DFT results

DFT-r2SCAN gives C_i at the core of the undissociated 60° dislocation in elemental silicon (Fd$\bar{3}$m) (Burgers vector 1/2⟨110⟩, line along ⟨110⟩, glide plane (111), core structure: glide set, with a 5/7 ring and its core atoms paired along the line, one defect per 15.4 Å of line) a nearest-neighbor distance of C at the dislocation core, charge state 0 of 1.8 Å, a Löwdin atomic charge of C at the dislocation core (defect charge state 0) of -0.98 e, a lowest-energy site to core center distance (q = 0) of 2.0 Å and an excess Voronoi volume, in the undecorated dislocation core, of the lowest-energy site for defect charge 0 of 3.8 %.